Computed values

InGa5AsSb5 (space group P2), neutral Ga vacancy (site 1 of 3), 24-atom cell, from the pure elements by HSE06 (remark: doubtful: it includes the strain energy of another functional's geometry) → formation energy 2.93 eV
SrMgAu2Ga2 (space group C2/m) by r²SCAN → lattice constant a 7.718 Å, lattice constant b 4.461 Å, lattice constant c 7.455 Å, density 8.350 g/cm³, mean distance to the nearest neighbour 2.772 Å, mean distance from Au to its 3 nearest neighbours 2.575 Å
cubic SrLaAuIn (space group F$\bar{4}$3m, #216), calcium atom occupying a lanthanum lattice site, 1-in-8 replacement by vdW-DF2 (remark: doubtful: it includes the strain energy of another functional's geometry) → substitution energy 0.08 eV
rhombohedral W$_{2}$TiSi$_{2}$C$_{5}$ (space group R3m, #160), neutral silicon vacancy (site 2 of 2), periodic cell with 40 atoms by HSE12s → density of states within about 0.4 eV of the Fermi level 0.248 states/eV per atom
orthorhombic ordered Ta$_{0.75}$Nb$_{0.25}$P (space group Imm2, #44), (100) surface, film 6.6 angstroms in thickness by PET-OMat-S (machine-learned potential) → surface energy 2.34 J/m²
ε-In$_{2}$S$_{3}$ by HSE06 → theoretical widest gap near the Fermi level 1.451 eV, theoretical gap between filled and empty levels 1.451 eV; vs experiment: In2S3 (I41/amd): band gap 1.96 eV
monoclinic Ba$_{4}$PdAu (space group C2/c, #15), (001) surface, film 6.4 angstroms in thickness by HISS (remark: doubtful: it includes the strain energy of another functional's geometry) → surface energy 0.30 J/m²
CrAl, (110)-cut slab, ca. 11 Å thick by PBEsol (remark: doubtful) → lattice constant a 5.150 Å, lattice constant b 8.151 Å, mean distance to the nearest neighbour 2.403 Å, height between the outermost atoms 9.869 Å
tetragonal Ti$_{4}$TaRu$_{3}$Al$_{2}$ (space group P4mm, #99) by PET-MAD-S 1.6 (machine-learned potential) (remark: doubtful: it relaxed to a cell whose proportions differ from the given one's by over 8%; without LO-TO splitting) → highest zone-center phonon 327 cm⁻¹
Zr3PtPd2Zn3 (space group P31m), Ag substituting for Pd, 1 in 6 by LDA (remark: doubtful: it includes the strain energy of another functional's geometry) → substitution energy 1.46 eV
Y$_{6}$GaAs$_{2}$, (10$\bar{1}$0)-cut slab, with a thickness of about 14 Å, orientation given in the ordered crystal's own axes by HSE12s → work function 2.91 eV
AgAlTe$_{2}$, (010)-cut slab, t$_{film}$ ≈ 9 Å, surface ∥ parent {110}_cubic by TM → electron affinity 4.07 eV